a Si dangling bond (backed by three N) with P in place of the Si near the interface of Si3N4 on the polar faces of Al0.25Ga0.75N, 1.0 Å into the amorphous Si3N4 from interface 2, the N face, (000-1), of Al0.25Ga0.75N against Si3N4
functional: HSE06
remark: one site in one model; this method missed its lab check
isotropic hyperfine constant a_iso for P3̄1 on the atom carrying the most spin, charge state -1: 176.2 MHz